Computed values

compound  functional  remark  adsorbate binding energy (negative = attractive) [eV]  E_f [CH4(g)/NH3(g)/H2(g) reference] [eV]
CH3NH2 adsorbed on Si-terminated C49-TiSi2(021) (axes a < c < b)  rev-vdW-DF2  this method missed its lab check  -1.01  0.03